compound	system	method	remark	result
θ-alumina	migration of the phosphorus interstitial, 5+ charge state	RPA+ on r²SCAN's orbitals	r2SCAN's barrier changed by +0.41 eV from the smaller supercell to the larger, so it may not be converged in the cell's size; In r2SCAN a form with the displaced host atom further from the guest, or the host further rearranged, lies up to 0.6 eV below the lowest compact form; this method missed its lab check	migration barrier (along [0 1 0]) 3.02 eV
polar orthorhombic hafnium oxide	migration of the nickel interstitial, neutral charge state	RPA+ on r²SCAN's orbitals	this method missed its lab check	migration barrier (along [0 0 1]) 1.00 eV